DFT results

With LDA, we obtain for NiMn2Se4 (Fd-3m, no. 227) (remark: doubtful: it includes the strain energy of another functional's geometry) a formation energy of -0.29 eV/atom. With PET-OMat-S (machine-learned potential), we obtain for Pt2Ni2GeSi3 (Pm, no. 6) a formation energy of -0.51 eV/atom. Calculations on Ga2AlSbAs2 (P3m1) with PBE+SOC (remark: doubtful: it includes the strain energy of another functional's geometry) yield a formation energy of -0.29 eV/atom. With r2SCAN, we obtain for TiCoNiSi6 (P3m1, no. 156) (remark: doubtful: it includes the strain energy of another functional's geometry) a formation energy of -0.37 eV/atom. Calculations on Pt4GeSi (Pmn2_1, no. 31) with PBEsol yield a formation energy of -0.51 eV/atom. Calculations on SrCaHf2O6 (P4/mmm) with SevenNet-l3i5+D3(BJ) (machine-learned potential) yield a formation energy of -3.39 eV/atom. Calculations on PtCuAl2 (P4mm, no. 99) with revTPSS (remark: doubtful: it includes the strain energy of another functional's geometry) yield a formation energy of -0.35 eV/atom. Calculations on Ba6VSiO10 (I-42m) with PBEsol yield a formation energy of -2.83 eV/atom.